cubic magnesium hexafluorozirconate, $\mathrm{Lu_{Zr}}$, 1 in 4 / DFT-PBEsol / substitution energy E$_{sub}$ 3.95 eV
Ag$_2$SiTe$_3$ (010) surface (Imm2), 12.9 Å film / mBEEF / work function φ 4.93 eV
Ge4TeS3Se4 (P1) / PET-MAD-S 1.6+D3(BJ) (machine-learned potential) / B$_0$ 15 GPa
Ga$_3$Mn (P4$_2$/mnm) / DFT (r2SCAN) / DOS near E$_F$ (about ±0.4 eV) 0.175 states/eV per atom / spin polarization near E$_F$ -1.33 % / largest single-site spin moment (m$_{max}$) 1.185 μ_B
Mo$_6$WTa$_2$ (C2/m) / DFT (r2SCAN) / cell volume per atom 16.1 Å³/atom
ZnCd$_2$Mg$_2$Te$_5$ (I-4m2) / MACE-MPA-0 (machine-learned potential) / B$_0$ 36 GPa
CuC$_3$NH$_4$I, ultrathin sheet / hybrid DFT (HSE06) / EA 3.29 eV
Th2Al2C3 (Pnnm, No. 58), Ba-on-Th substitution, 1 in 8 / DFT-PBEsol / DOS near E$_F$ (about ±0.4 eV) 0.335 states/eV per atom
RuCrO4 (Cmmm), (010) surface, 9.6 Å film / optB86b-vdW (remark: doubtful) / DOS near E$_F$ (about ±0.2 eV) 0.653 states/eV per atom / spin polarization near E$_F$ 24.08 % / largest single-site spin moment (m$_{max}$) 2.148 μ_B
V$_2$NbTa$_3$C$_6$ (P4mm), $\mathrm{Ti_{V}}$ (site 1 of 2), 1 in 8 / hybrid DFT (HSE06) / substitution energy E$_{sub}$ -1.54 eV
In$_2$Bi$_2$Sb$_2$Se$_9$ (C2/m) / optB86b-vdW (remark: doubtful: it includes the strain energy of another functional's geometry) / heat of formation -0.38 eV atom⁻¹
Cu$_6$Y$_2$Ca (P6/mmm) / PET-MAD-S 1.6 (machine-learned potential) (remark: without LO-TO splitting) / highest phonon wavenumber at q = 0 (without LO–TO splitting) 222 cm⁻¹